α-AlF3(11-20), reaction Al(Me2amd)* + 2 F* → Al vacancy + AlF2(Me2amd)(g) (Me2amd = N,N'-dimethylacetamidinate) at a top Al atom (originally bonded to 5 F), 1.39 nm² slab cell
functional: HSE06-D3(BJ)//r2SCAN+rVV10
remark: not checked against measurements
etch product desorption energy: 4.33 eV

fluorinated β-Ga2O3 (010) surface with an F coverage of 11.6 nm⁻², reaction Ga(CH3COO)3* → Ga vacancy + Ga(CH3COO)3(g) at a top Ga atom (originally bonded to 3 F and 2 O), 1.37 nm² slab cell
functional: rev-vdW-DF2//r2SCAN+rVV10
remark: not checked against measurements; a state may be metastable; the surface is metastable, as it has a lower form
etch product desorption energy: 4.52 eV

fluorinated (10-10) facet of wurtzite-phase ZnO carrying 11.9 F per square nanometre, reaction ZnCl2* → Zn vacancy + ZnCl2(g) at a top Zn atom (originally bonded to 4 F and 1 O), 1.34 nm² slab cell
functional: ωB97M-V//r2SCAN+rVV10
remark: not checked against measurements; a state may be metastable; the surface is metastable, as it has a lower form
etch product desorption energy: 2.34 eV

MgCl2 (10-14), reaction Mg(CH3)2* → Mg vacancy + Mg(CH3)2(g) at a top Mg atom (originally bonded to 5 Cl), 1.56 nm² slab cell
functional: rev-vdW-DF2//r2SCAN+rVV10
remark: not checked against measurements
etch product desorption energy: 1.95 eV

Mo(110) with an adatom, reaction Mo(CO)4* → Mo(CO)4(g) at the added Mo atom (originally bonded to 4 Mo), 1.75 nm² cell
functional: r2SCAN+rVV10
remark: not checked against measurements; a state may be metastable
etch product desorption energy: 6.62 eV

δ-phase ZnCl2(100), reaction Zn(CH3CN)2* + 2 Cl* → Zn vacancy + ZnCl2(CH3CN)2(g) at a top Zn atom (originally bonded to 4 Cl), 1.82 nm² slab cell
functional: RPBE//r2SCAN+rVV10
remark: not checked against measurements; a state may be metastable
etch product desorption energy: 0.19 eV

AgCl (100), reaction Ag(NH3)* + Cl* → Ag vacancy + AgCl(NH3)(g) at a top Ag atom (originally bonded to 4 Cl), 1.81 nm² slab cell
functional: r2SCAN+rVV10
remark: not checked against measurements; the whole slab distorted, so it may not be the real surface
etch product desorption energy: 2.43 eV

(-111)-oriented β-ZrF4 surface, reaction Zr(CH3)2* + 2 F* → Zr vacancy + ZrF2(CH3)2(g) at a top Zr atom (originally bonded to 6 F), 1.80 nm² slab cell
functional: r2SCAN+rVV10
remark: not checked against measurements
etch product desorption energy: 2.17 eV

NiF2 (110), reaction NiCl2* → Ni vacancy + NiCl2(g) at a top Ni atom (originally bonded to 5 F), 1.20 nm² slab cell
functional: ωB97M-V//r2SCAN+rVV10
remark: not checked against measurements; a state may be metastable
etch product desorption energy: 4.47 eV

fivefold site of GaF3(01-12), reaction Ga(HCOO)3* → Ga vacancy + Ga(HCOO)3(g) at a top Ga atom (originally bonded to 5 F), 2.01 nm² slab cell
functional: r2SCAN+rVV10
remark: not checked against measurements; a state may be metastable
etch product desorption energy: 5.27 eV

fluorinated bixbyite In2O3(111) with 3.4 F/nm², reaction In(NMe2)* + 2 F* → In vacancy + InF2(NMe2)(g) at a top In atom (originally bonded to 3 O and 3 F), 1.78 nm² slab cell
functional: RPBE//r2SCAN+rVV10
remark: not checked against measurements
etch product desorption energy: 3.00 eV

fluorinated (-111) surface of monoclinic HfO2 with 18.3 F atoms per nm², reaction Hf(CO)* + 4 F* → Hf vacancy + HfF4(CO)(g) at a top Hf atom (originally bonded to already come out onto the surface, 6.3 Å from its site, and has 6 F), reconstructed surface, 1.31 nm² cell
functional: RPBE//r2SCAN+rVV10
remark: not checked against measurements; a state may be metastable; the surface has many rebuilt forms, and lower ones may exist; the surface is metastable, as it has a lower form
etch product desorption energy: -0.12 eV

(100)-oriented β-ZrF4 surface, reaction Zr(acac)4* → Zr vacancy + Zr(acac)4(g) at a top Zr atom (originally bonded to 6 F), 1.54 nm² slab cell
functional: ωB97M-V//r2SCAN+rVV10
remark: not checked against measurements; a state may be metastable; crowded by its periodic images
etch product desorption energy: 4.15 eV

LaF3 (0001), reaction La(NMe2)3* → La vacancy + La(NMe2)3(g) at a top La atom (originally bonded to 9 F), 1.33 nm² slab cell
functional: r2SCAN+rVV10
remark: not checked against measurements; a state may be metastable
etch product desorption energy: 5.14 eV

CdF2 (111), reaction Cd(CH3)2* → Cd vacancy + Cd(CH3)2(g) at a top Cd atom (originally bonded to 7 F), 1.50 nm² slab cell
functional: rev-vdW-DF2//r2SCAN+rVV10
remark: not checked against measurements; a state may be metastable
etch product desorption energy: 0.62 eV

fivefold site of ScF3(100), reaction ScCl3* → Sc vacancy + ScCl3(g) at a top Sc atom (originally bonded to 5 F), 1.62 nm² slab cell
functional: rev-vdW-DF2//r2SCAN+rVV10
remark: not checked against measurements; a state may be metastable; the vacancy's form may be peculiar to r2SCAN+rVV10
etch product desorption energy: 4.56 eV